DFT results

- tellurantimony (antimony telluride): r2SCAN+rVV10 Sb 5s PDOS per atom integrated over occupied states 1.9, occupied Sb 5s band centre relative to the VBM -9.21 eV, Sb 5p PDOS per atom integrated over occupied states 2.8, Te 5s PDOS per atom integrated over occupied states 1.9, occupied Te 5s band centre relative to the VBM -11.42 eV, Te 5p PDOS per atom integrated over occupied states 4.3